Calculated properties

formula & symmetry & method & remark & result \\
\hline
pyrochlore Hf$_2$Gd$_2$O$_7$(111) surface & - & r2SCAN meta-GGA & - & surface formation energy 1.17 J m-2 \\
Pd$_2$NbYSe$_5$ & Pmm2, #25 & r2SCAN+rVV10 & the magnetic order is undecided & largest site-resolved magnetic moment 0.28 μB; saturation magnetisation μ_0M_s 0.00 T; magnitude of the spin polarisation of the Fermi-level density of states 0.00 %; magnetic energy difference ΔE = E$_{other}$ − E$_{FM}$ (lowest-energy other order) -3.6 meV per magnetic atom \\